| Compound | Case | Theory | Remark | ΔG‡ at 25 °C (maximum rise in G from the reactants or any prior minimum) [kJ mol⁻¹] |
|---|---|---|---|---|
| wet-etch step in which aqueous OH⁻ and N(CH3)4⁺ together break the Ge-Si bond of the SiGe model GeH2(OH)-SiH3 | with 3 additional explicit waters, etchant as a preformed complex at 1 M, direct adduct-free alternative to the lowest pathway located | PBE0-D3(BJ)/SMD//B3LYP-D4 | this method missed its lab check; ωB97M-V's barriers for Ge and SiGe are far above those from measured etch rates | 90.6 |